When Sn4GeSe6 (space group C2/m) is calculated with r2SCAN meta-GGA, the average distance between Sn and its 6 nearest neighbours is 2.905 Å and the average distance between Ge and its 6 nearest neighbours is 2.833 Å.

We ran HSE06 hybrid DFT on Pb2SnCa3Te6 (space group C2/m) and found that its average distance between Sn and its 6 nearest neighbours is 3.185 Å and its average distance between Pb and its 6 nearest neighbours is 3.230 Å.

When PbSn3CaS5 (space group Imm2) is calculated with HSE06 hybrid DFT, the average distance between Sn and its 6 nearest neighbours is 2.920 Å.

We ran r2SCAN+D3(BJ) on Sn2TiS6 (space group C2/m) and found that its average distance between Sn and its 6 nearest neighbours is 2.554 Å.

When SrSnO3 (space group C2/m) is calculated with HSE06 hybrid DFT, the average distance between Sn and its 6 nearest neighbours is 2.089 Å.

We ran r2SCAN meta-GGA on TiSnPt2S7Te (space group Cm) and found that its average distance between Sn and its 6 nearest neighbours is 2.627 Å and its average distance between Ti and its 6 nearest neighbours is 2.459 Å.

When PtSnZrS4Se2 (space group Cm) is calculated with r2SCAN+rVV10, the average distance between Sn and its 6 nearest neighbours is 2.634 Å and the average distance between Pt and its 6 nearest neighbours is 2.449 Å.

We ran r2SCAN meta-GGA on Sn3GeO8 (space group Immm) and found that its average distance between Sn and its 6 nearest neighbours is 2.054 Å.